Task: estimate the vdW-DF2 result for a neutral Mo-on-V antisite in V2MoFe in P4/mmm (32-atom cell).
Answer: density of states within about 0.4 eV of the Fermi level 0.995 states/eV per atom

Q: What does r²SCAN+SOC give for Au3Ag3In2 in P3m1?
A: The density of states within about 0.4 eV of the Fermi level is 0.317 states/eV per atom.